ωB97M-V//r2SCAN+rVV10 run on bare GaN(10-10), etch step *GaCl + Cl2(g) → *GaCl-Cl + Cl (on 1 N) (Cl2 splitting its Cl-Cl bond; once the site has reacted with 1 Cl2), 0.99 nm² cell (remark: not checked against measurements; a barrierless path may exist; a higher saddle may lie on the way; a lower path may exist; the saddle covers only a later part of the step) finished: activation energy from the initial state = 0.60 eV, transition state energy with respect to the separated reactants = -2.36 eV
r2SCAN ΔSCF on r2SCAN+rVV10 geometries run on gaseous tetrakis(dimethylamino)silane (Si(NMe2)4), C atom (bonded to 3 H and N; one of 8 alike), molecule in vacuo finished: C 1s photoelectron peak position on a vacuum-referenced binding-energy scale calibrated with one experimental line = 290.99 eV, XPS chemical shift of C 1s vs. C bonded to 4 H in CH₄(g) = 0.15 eV, C 1s binding-energy shift excluding final-state relaxation, relative to C coordinated to 4 H in gaseous CH₄ = 0.93 eV, C 1s BE shift due to final-state effects, referenced to C with 4 bonded H neighbors in CH₄ vapor = -0.78 eV
DFT (r2SCAN) run on amorphous oxide with a metal composition of In:Ga:Zn = 1:1:4, O atom (bonded to 2 Ga and 1 Zn; 3.25 Å from the defect) at an O vacancy (charge +2; the missing O was bonded to 1 In, 1 Ga and 2 Zn; nearest metals Zn at 1.7 Å, Zn at 2.1 Å, Ga at 2.3 Å, In at 2.7 Å and Zn at 3.1 Å) (remark: not checked against measurements; a learned potential made the glass; without the cell's charged background, about 0.2 eV higher per unit of positive charge; with the core hole its sign may differ) finished: initial-state chemical shift of the O 1s binding energy from its mean in the defect-free film = 0.16 eV, initial-state ΔBE(O 1s) vs. the same atom without the defect = 0.49 eV
DFT (r2SCAN) run on amorphous oxide with a metal composition of In:Ga:Zn = 4:1:1, In atom (bonded to 6 O; to 5 O without the defect; 2.70 Å from the defect) at interstitial H (charge +1; as a hydroxyl; nearest metals In at 2.7 Å, In at 2.8 Å, In at 2.9 Å, In at 3.0 Å and In at 3.1 Å) (remark: such values missed their lab check, which had only other elements; a learned potential made the glass; includes a lasting rearrangement of the glass) finished: QCC C_Q for In-115 = -269 MHz, asymmetry parameter of the nuclear quadrupole interaction = 0.29